First-principles data

Task: estimate the DFT (r2SCAN) result for CdHg5S2Se4 (space group P1, #1) ((001)-plane biaxial strain: +1%).
Answer: min. optical phonon freq. at Γ (imag. as negative) 19.59 cm^-1

Task: estimate the DFT (r2SCAN) result for Pt2Al3 (space group I4/mmm) (on the lattice of Co2Al3).
Answer: min. optical phonon freq. at Γ (imag. as negative) 98.17 cm^-1

Task: estimate the DFT (PBEsol) result for IrPtSn4 (space group P4/mmm, #123) (remark: doubtful).
Answer: mixing enthalpy with respect to Fm-3m PtSn2 and Fm-3m IrSn2 -27.64 meV atom⁻¹

Task: estimate the MS1 result for SrCaAl4O8 (space group Pm).
Answer: mixing enthalpy with respect to P21/m CaAl2O4 and P21/m SrAl2O4 7.376 meV atom⁻¹